Pd$_2$Sb in Cmc2$_1$, No. 36, r2SCAN structure, axes a < c < b by r2SCAN + Boltzmann transport with a constant mean free path (remark: this method missed its lab check; the bands' parts of the mean Hall coefficient nearly cancel, so unequal scattering could change even its sign) => 1/(e·abs(mean R$_H$)) at 295 K 4.49 ×10²² cm⁻³, Hall mobility per nm of mean free path at 295 K 0.500 cm2/V·s
ordered Na$_{0.5}$Li$_{2.5}$Sn$_2$ in R3m, No. 160, r2SCAN structure by HSE06 + Boltzmann transport with a constant mean free path (remark: the same calculation in r2SCAN missed its lab check) => 1/(e·abs(mean R$_H$)) at 295 K 0.603 ×10²² cm⁻³, Hall mobility per nm of mean free path at 295 K 2.85 cm2/V·s
L12 Al$_3$Lu, r2SCAN structure by PBEsol + Boltzmann transport with a constant mean free path (remark: the same calculation in r2SCAN missed its lab check) => 1/(e·abs(mean R$_H$)) at 295 K 4.54 ×10²² cm⁻³, Hall mobility per nm of mean free path at 295 K 1.09 cm2/V·s
dhcp La, r2SCAN structure by r2SCAN+SOC + Boltzmann transport with a constant mean free path (remark: the same calculation in r2SCAN missed its lab check; the structure isn't fully relaxed; the lattice has imaginary phonons at 295 K in one or more functionals) => 1/(e·abs(mean R$_H$)) at 295 K 2.09 ×10²² cm⁻³, Hall mobility per nm of mean free path at 295 K 2.31 cm2/V·s
shandite-type Ni$_3$Sn$_2$S$_2$, r2SCAN structure by LAK + Boltzmann transport with a constant mean free path (remark: the same calculation in r2SCAN missed its lab check) => 1/(e·abs(mean R$_H$)) at 295 K 3.07 ×10²² cm⁻³, Hall mobility per nm of mean free path at 295 K 1.09 cm2/V·s
Mg$_2$Pb in Pnma, No. 62, r2SCAN structure, axes b < a < c by PBEsol + Boltzmann transport with a constant mean free path (remark: the same calculation in r2SCAN missed its lab check) => 1/(e·abs(mean R$_H$)) at 295 K 1.34 ×10²² cm⁻³, Hall mobility per nm of mean free path at 295 K 1.99 cm2/V·s
KAg$_2$ in P6$_3$/mmc, No. 194, r2SCAN structure by LAK + Boltzmann transport with a constant mean free path (remark: the same calculation in r2SCAN missed its lab check) => 1/(e·abs(mean R$_H$)) at 295 K 2.96 ×10²² cm⁻³, Hall mobility per nm of mean free path at 295 K 1.04 cm2/V·s
fcc ScH$_2$, r2SCAN structure by r2SCAN + Boltzmann transport with a constant mean free path (remark: this method missed its lab check) => 1/(e·abs(mean R$_H$)) at 295 K 44.2 ×10²² cm⁻³, Hall mobility per nm of mean free path at 295 K 0.111 cm2/V·s
L12 TiRh$_3$, r2SCAN structure by r2SCAN+SOC + Boltzmann transport with a constant mean free path (remark: the same calculation in r2SCAN missed its lab check) => 1/(e·abs(mean R$_H$)) at 295 K 4.46 ×10²² cm⁻³, Hall mobility per nm of mean free path at 295 K 1.96 cm2/V·s
LaAl in Cmcm, No. 63, r2SCAN structure, axes c < b < a by PBEsol + Boltzmann transport with a constant mean free path (remark: the same calculation in r2SCAN missed its lab check; so anisotropic that a polycrystal's value can lie far from the mean) => 1/(e·abs(mean R$_H$)) at 295 K 2.44 ×10²² cm⁻³, Hall mobility per nm of mean free path at 295 K 0.771 cm2/V·s
La$_2$Ir$_3$Ge$_5$ in Ibam, No. 72, r2SCAN structure, axes c < a < b by PBEsol + Boltzmann transport with a constant mean free path (remark: the same calculation in r2SCAN missed its lab check) => 1/(e·abs(mean R$_H$)) at 295 K 1.48 ×10²² cm⁻³, Hall mobility per nm of mean free path at 295 K 1.33 cm2/V·s
Mg3Au in P63cm, r2SCAN structure by HSE06 + Boltzmann transport with a constant mean free path (remark: the same calculation in r2SCAN missed its lab check; may not be converged) => 1/(e·abs(mean R$_H$)) at 295 K 3.80 ×10²² cm⁻³, Hall mobility per nm of mean free path at 295 K 1.03 cm2/V·s
LaTe$_3$ in Cmcm, No. 63, r2SCAN structure, axes a < c < b by PBEsol + Boltzmann transport with a constant mean free path (remark: the same calculation in r2SCAN missed its lab check; without dispersion, so weakly bound layers or chains may lie too far apart; may not be converged; so anisotropic that a polycrystal's value can lie far from the mean; numerically unsure, as it hardly conducts in one direction) => 1/(e·abs(mean R$_H$)) at 295 K 2.38 ×10²² cm⁻³
Lu5Tl3 in P63/mcm, r2SCAN structure by r2SCAN+SOC + Boltzmann transport with a constant mean free path (remark: the same calculation in r2SCAN missed its lab check; the mean Hall coefficient's sign depends on the scattering that is assumed) => 1/(e·abs(mean R$_H$)) at 295 K 1.44 ×10²² cm⁻³, Hall mobility per nm of mean free path at 295 K 1.24 cm2/V·s
Sr$_4$In$_2$N in I4$_1$/amd, No. 141, r2SCAN structure by r2SCAN+SOC + Boltzmann transport with a constant mean free path (remark: the same calculation in r2SCAN missed its lab check; so anisotropic that a polycrystal's value can lie far from the mean) => 1/(e·abs(mean R$_H$)) at 295 K 0.459 ×10²² cm⁻³, Hall mobility per nm of mean free path at 295 K 3.24 cm2/V·s
NiZnSb in F$\bar{4}$3m, No. 216, r2SCAN structure by r2SCAN + Boltzmann transport with a constant mean free path (remark: this method missed its lab check) => 1/(e·abs(mean R$_H$)) at 295 K 3.31 ×10²² cm⁻³, Hall mobility per nm of mean free path at 295 K 1.91 cm2/V·s
HfPdGe in P21/m, r2SCAN structure, axes b < a < c by r2SCAN + Boltzmann transport with a constant mean free path (remark: this method missed its lab check; so anisotropic that a polycrystal's value can lie far from the mean) => 1/(e·abs(mean R$_H$)) at 295 K 0.629 ×10²² cm⁻³, Hall mobility per nm of mean free path at 295 K 1.91 cm2/V·s
LiCaPb in P$\bar{6}$m2, No. 187, r2SCAN structure by HSE06 + Boltzmann transport with a constant mean free path (remark: the same calculation in r2SCAN missed its lab check) => 1/(e·abs(mean R$_H$)) at 295 K 0.425 ×10²² cm⁻³, Hall mobility per nm of mean free path at 295 K 4.23 cm2/V·s
Pt$_5$TlAs in P4/mmm, No. 123, r2SCAN structure by r2SCAN + Boltzmann transport with a constant mean free path (remark: this method missed its lab check; the bands' parts of the mean Hall coefficient nearly cancel, so unequal scattering could change even its sign) => 1/(e·abs(mean R$_H$)) at 295 K 1.09 ×10²² cm⁻³, Hall mobility per nm of mean free path at 295 K 1.53 cm2/V·s
Mg4Rh7P6 in Im-3m, r2SCAN structure by r2SCAN+SOC + Boltzmann transport with a constant mean free path (remark: the same calculation in r2SCAN missed its lab check) => 1/(e·abs(mean R$_H$)) at 295 K 0.634 ×10²² cm⁻³, Hall mobility per nm of mean free path at 295 K 3.20 cm2/V·s
SrPdAs in P6$_3$/mmc, No. 194, r2SCAN structure by LAK + Boltzmann transport with a constant mean free path (remark: the same calculation in r2SCAN missed its lab check; so anisotropic that a polycrystal's value can lie far from the mean) => 1/(e·abs(mean R$_H$)) at 295 K 0.663 ×10²² cm⁻³, Hall mobility per nm of mean free path at 295 K 5.12 cm2/V·s
K$_6$ZnBi$_5$ in Pmmn, No. 59, r2SCAN structure, axes a < c < b by PBEsol + Boltzmann transport with a constant mean free path (remark: the same calculation in r2SCAN missed its lab check; without dispersion, so weakly bound layers or chains may lie too far apart; its Fermi surface is small, so slight doping could change this greatly; the mean Hall coefficient's sign depends on the scattering that is assumed; so anisotropic that a polycrystal's value can lie far from the mean; numerically unsure, as it hardly conducts in one direction) => 1/(e·abs(mean R$_H$)) at 295 K 0.0504 ×10²² cm⁻³
NbPS in Immm, No. 71, r2SCAN structure, axes a < b < c by LAK + Boltzmann transport with a constant mean free path (remark: the same calculation in r2SCAN missed its lab check; so anisotropic that a polycrystal's value can lie far from the mean) => 1/(e·abs(mean R$_H$)) at 295 K 1.56 ×10²² cm⁻³, Hall mobility per nm of mean free path at 295 K 1.69 cm2/V·s
TiRhSi in Pnma, No. 62, r2SCAN structure, axes b < a < c by PBEsol + Boltzmann transport with a constant mean free path (remark: the same calculation in r2SCAN missed its lab check) => 1/(e·abs(mean R$_H$)) at 295 K 7.62 ×10²² cm⁻³, Hall mobility per nm of mean free path at 295 K 0.537 cm2/V·s
half-Heusler MgNiSb in F-43m, r2SCAN structure by r2SCAN + Boltzmann transport with a constant mean free path (remark: this method missed its lab check) => 1/(e·abs(mean R$_H$)) at 295 K 2.86 ×10²² cm⁻³, Hall mobility per nm of mean free path at 295 K 2.08 cm2/V·s
Zr$_3$Rh$_5$ in Cmcm, No. 63, r2SCAN structure, axes b < c < a by PBEsol + Boltzmann transport with a constant mean free path (remark: the same calculation in r2SCAN missed its lab check) => 1/(e·abs(mean R$_H$)) at 295 K 13.5 ×10²² cm⁻³, Hall mobility per nm of mean free path at 295 K 0.183 cm2/V·s
LaRhIn$_2$ in Cmcm, No. 63, r2SCAN structure, axes a < c < b by r2SCAN + Boltzmann transport with a constant mean free path (remark: this method missed its lab check; the bands' parts of the mean Hall coefficient nearly cancel, so unequal scattering could change even its sign) => 1/(e·abs(mean R$_H$)) at 295 K 4.84 ×10²² cm⁻³, Hall mobility per nm of mean free path at 295 K 0.650 cm2/V·s
Li$_2$AgSn in Fm$\bar{3}$m, No. 225, r2SCAN structure by HSE06 + Boltzmann transport with a constant mean free path (remark: the same calculation in r2SCAN missed its lab check; the lattice has imaginary phonons at 295 K in one or more functionals) => 1/(e·abs(mean R$_H$)) at 295 K 7.45 ×10²² cm⁻³, Hall mobility per nm of mean free path at 295 K 0.779 cm2/V·s
Pd$_5$HgAs in P4/mmm, No. 123, r2SCAN structure by HSE06 + Boltzmann transport with a constant mean free path (remark: the same calculation in r2SCAN missed its lab check) => 1/(e·abs(mean R$_H$)) at 295 K 2.53 ×10²² cm⁻³, Hall mobility per nm of mean free path at 295 K 1.72 cm2/V·s
YRuSi in Pnma, r2SCAN structure, axes b < a < c by r2SCAN+SOC + Boltzmann transport with a constant mean free path (remark: the same calculation in r2SCAN missed its lab check; so anisotropic that a polycrystal's value can lie far from the mean) => 1/(e·abs(mean R$_H$)) at 295 K 0.960 ×10²² cm⁻³, Hall mobility per nm of mean free path at 295 K 3.79 cm2/V·s
SrCdGe in Pnma, No. 62, r2SCAN structure, axes b < a < c by PBEsol + Boltzmann transport with a constant mean free path (remark: the same calculation in r2SCAN missed its lab check; the mean Hall coefficient's sign depends on the scattering that is assumed) => 1/(e·abs(mean R$_H$)) at 295 K 0.617 ×10²² cm⁻³, Hall mobility per nm of mean free path at 295 K 1.27 cm2/V·s
Zr$_5$Al$_3$C in P6$_3$/mcm, No. 193, r2SCAN structure by r2SCAN+SOC + Boltzmann transport with a constant mean free path (remark: the same calculation in r2SCAN missed its lab check; so anisotropic that a polycrystal's value can lie far from the mean) => 1/(e·abs(mean R$_H$)) at 295 K 2.87 ×10²² cm⁻³, Hall mobility per nm of mean free path at 295 K 1.31 cm2/V·s